rhombohedral lanthanum aluminate (R3̄c) (uniaxial [0001] strain of +3%) was studied in PBEsol, where its strain energy Es equals 10.31 meV per atom and its stress along the uniaxial loading direction (positive for tension) equals 10.29 GPa.
Within PET-OMAD-S (machine-learned potential), KSr₂AsI₂ (P6̄m2) is found to have a ΔEf of -1.4 eV/atom.
Within r²SCAN+rVV10, sodium bismuth titanate (NaBiTi₂O₆) (R3) (remark: doubtful: it includes the strain energy of another functional's geometry) is found to have a ΔEf of -2.7 eV/atom.
Within GFN1-xTB (tight binding), SiGe (P-6m2) (-1.5% biaxial strain in the (10-10) plane) is found to have a softest optical mode frequency at q = 0 (negative if unstable) of 58.02 cm⁻¹.
Within HSE06@PBE, Cs₂Pb₂BrCl₅ (I4/mmm) is found to have a calculated band-gap energy of 2.5 eV.
Within PBE, MgCdZn2O4 (Amm2) is found to have an effective mass of electrons of 0.18 m0.
Within SevenNet-l3i5 (machine-learned potential), Ag₂GaAlO₄ (P3̄m1) (remark: without LO-TO splitting) is found to have an ω_max(Γ) of 676 cm⁻¹.
Within r2SCAN, Sr₂HfNbO₆ (P4/mmm) is found to have a ΔEf of -3.3 eV/atom.